At the r2SCAN+rVV10 level, a single cobalt adatom on Al(111) whose surface layer is a quarter Ti (remark: this method missed its lab check on metal adatoms; functionals disagree on its spin; the added element's arrangement is assumed; one such structure, met by chance) shows an adsorption energy vs. the gas-phase atom in the incorporated or restructured geometry of -4.434 eV.